At the HSE06 level, the (101) surface plane of PdNiSn4 [P4/mmm] (11.0 Å film) shows a N(E) within ~0.2 eV of EF of 0.417 states/eV per atom.

According to HSE06, the (10-10) surface of Ru2Ir2CuAl3 [R-3m] (4.9 Å film) has a N(E) within ~0.2 eV of EF of 0.653 states/eV per atom.

According to PBEsol, V4Al3 [I4/mmm] has a N(E) within ~0.2 eV of EF of 0.609 states/eV per atom, a modulus of rigidity (Hill average) of 95.25 GPa, a Young's modulus (Voigt–Reuss–Hill average) of 235.7 GPa, an elastic stiffness coefficient c11 of 243.3 GPa, an elastic stiffness coefficient c12 of 117.6 GPa and an elastic stiffness coefficient c13 of 96.30 GPa.

At the LDA level, the (11-20) surface plane of LaNiGe [P63/mmc] (4.1 Å film) shows a N(E) within ~0.2 eV of EF of 1.521 states/eV per atom.

According to HSE06, the (100) surface plane of Rh2InP [Pmmn] (7.1 Å film) has a N(E) within ~0.2 eV of EF of 0.271 states/eV per atom.

According to optPBE-vdW, a (110) film of Ta3Cr (about 9 Å thick, with Mo for the outermost Cr) has a N(E) within ~0.2 eV of EF of 0.949 states/eV per atom.

At the PBEsol level, the (100) surface plane of BaPtIn3 [P4/nmm] (9.6 Å film) shows a N(E) within ~0.2 eV of EF of 0.627 states/eV per atom.

At the SG4 level, the (100) surface plane of CaRh2GaGe [I4mm] (6.2 Å film) shows a N(E) within ~0.2 eV of EF of 0.647 states/eV per atom.

According to LDA, a (111) slab of VRu3 (about 9 Å thick, with Zn for the outermost Ru) has a N(E) within ~0.2 eV of EF of 0.682 states/eV per atom.

According to BEEF-vdW, the (110) surface plane of TaVW4 [P4/mmm] (8.9 Å film) has a N(E) within ~0.2 eV of EF of 0.753 states/eV per atom.

At the vdW-DF-cx level, the (11-20) surface plane of CoCu2Al3 [P3m1] (6.8 Å film) shows a N(E) within ~0.2 eV of EF of 0.603 states/eV per atom and a largest local magnetic moment (spin contribution) of 1.151 μ_B.

According to vdW-DF3-opt1, a (010) film of Ru3Ga2Al (about 13 Å thick ({110} on the underlying cubic axes), with In for the outermost Ga) has a N(E) within ~0.2 eV of EF of 0.972 states/eV per atom.

According to r2SCAN, the (0001) surface plane of Sm-type Li (5.0 Å film) has a N(E) within ~0.2 eV of EF of 0.502 states/eV per atom.

At the HSE06 level, AuAsTe [C2/m] shows a N(E) within ~0.2 eV of EF of 0.190 states/eV per atom.

At the HISS level, the (11-20) surface plane of LaZrNi2Ge2 [P-3m1] (6.3 Å film) shows a N(E) within ~0.2 eV of EF of 0.532 states/eV per atom.

At the r2SCAN level, the (10-10) surface of Ni3In2 [P63/mmc] (9.0 Å film) shows a N(E) within ~0.2 eV of EF of 0.602 states/eV per atom.